First-principles data

crystal	space group	case	theory	remark	γ_surf [J/m2]
MgSe3TeZn3(11-20)	R3m, no. 160	10.3 Å film	rMS-RPBEl	doubtful: it includes the strain energy of another functional's geometry	0.23
TaCu2Al	P4mm	(110) surface, 9.9 Å film	HSE06	doubtful: it includes the strain energy of another functional's geometry	2.04
Cd2MgSe3(110)	C2/m, no. 12	11.2 Å film	r2SCAN	-	0.48
CoTi(100)	Pnma, no. 62	5.2 Å film	MEAM (force field)	-	2.65
BaGa2Ni(10-10)	R-3m, no. 166	6.0 Å film	PBEsol	-	1.08
Ag3Al2Cu2(11-20)	R3m, no. 160	7.0 Å film	PBEsol	-	1.17
CoGaMnNb(110)	F-43m, no. 216	4.2 Å film	HISS	doubtful: it includes the strain energy of another functional's geometry	1.01
SSbSc2(11-20)	R-3m, no. 166	9.5 Å film	HSEsol+SOC	doubtful: it includes the strain energy of another functional's geometry	1.03
Ir4Ru(10-11)	R-3m, no. 166	7.0 Å film	PBEsol	-	3.27
Sr2UCu2S5	C2/m	(010) surface, 7.8 Å film	PBEsol	-	0.83
Al2Ga3P4Sb(010)	Cm, no. 8	3.9 Å film	PET-MAD-S 1.6 (machine-learned potential)	-	0.66
Ti2N	P-31m	(10-11) surface, 9.7 Å film	HSE06	doubtful: it includes the strain energy of another functional's geometry	2.38